First-principles data

DFT-r2SCAN predicts that RbPbPS4 (space group P212121) has a powder d_eff of 0.59 pm/V, a max. d_SHG (all polarizations parallel) of 0.80 pm/V and a nonlinear optical Miller delta δ_M of 0.010 pm/V. DFT-r2SCAN predicts that ScInSe3 (space group Cmc21) has a powder d_eff of 12.7 pm/V, a max. d_SHG (all polarizations parallel) of 20.7 pm/V and a nonlinear optical Miller delta δ_M of 0.035 pm/V. DFT-r2SCAN gives ZnInGaTe2Se2 (space group C2) a powder d_eff of 52.6 pm/V, a max. d_SHG (all polarizations parallel) of 85.7 pm/V and a nonlinear optical Miller delta δ_M of 0.167 pm/V. DFT-r2SCAN predicts that CaZnOS (space group P63mc) has a powder d_eff of 2.61 pm/V, a max. d_SHG (all polarizations parallel) of 5.15 pm/V and a nonlinear optical Miller delta δ_M of 0.064 pm/V. DFT-r2SCAN gives BaAl2O(BO3)2 (space group R32) a powder d_eff of 0.78 pm/V, a max. d_SHG (all polarizations parallel) of 1.13 pm/V and a nonlinear optical Miller delta δ_M of 0.282 pm/V. DFT-r2SCAN predicts that BaAu2SiSeS3 (space group P1) has a powder d_eff of 7.54 pm/V, a max. d_SHG (all polarizations parallel) of 12.2 pm/V and a nonlinear optical Miller delta δ_M of 0.055 pm/V. DFT-r2SCAN predicts that scandium orthoniobate (space group Pnc2) has a powder d_eff of 3.62 pm/V, a max. d_SHG (all polarizations parallel) of 4.97 pm/V and a nonlinear optical Miller delta δ_M of 0.057 pm/V. DFT-r2SCAN gives SiAs4Se8 (space group F-43m) a powder d_eff of 20.3 pm/V, a max. d_SHG (all polarizations parallel) of 27.8 pm/V, a refractive index n of 3.61 and a nonlinear optical Miller delta δ_M of 0.012 pm/V. DFT-r2SCAN gives Ti2FePtSb2 (space group I-42d) a powder d_eff of 12.8 pm/V, a max. d_SHG (all polarizations parallel) of 17.5 pm/V and a nonlinear optical Miller delta δ_M of 0.002 pm/V. DFT-r2SCAN predicts that Ag5SbS4 (space group Cmc21) has a powder d_eff of 21.7 pm/V, a max. d_SHG (all polarizations parallel) of 33.4 pm/V and a nonlinear optical Miller delta δ_M of 0.047 pm/V. DFT-r2SCAN predicts that La6Al2SiS14 (space group P3) has a powder d_eff of 2.16 pm/V, a max. d_SHG (all polarizations parallel) of 3.27 pm/V and a nonlinear optical Miller delta δ_M of 0.016 pm/V. DFT-r2SCAN gives ordered Ga0.5Al0.5P (space group I-42d) a powder d_eff of 23.2 pm/V, a max. d_SHG (all polarizations parallel) of 31.7 pm/V and a nonlinear optical Miller delta δ_M of 0.060 pm/V. DFT-r2SCAN gives γ-BaAlF5 (space group P21) a powder d_eff of 0.22 pm/V, a max. d_SHG (all polarizations parallel) of 0.40 pm/V and a nonlinear optical Miller delta δ_M of 0.123 pm/V. DFT-r2SCAN predicts that W3MoSe2S6 (space group P3m1) has a powder d_eff of 2.44 pm/V, a max. d_SHG (all polarizations parallel) of 3.22 pm/V and a nonlinear optical Miller delta δ_M of 0.002 pm/V. DFT-r2SCAN gives BGGSe (space group P1) a powder d_eff of 29.1 pm/V, a max. d_SHG (all polarizations parallel) of 47.2 pm/V and a nonlinear optical Miller delta δ_M of 0.165 pm/V.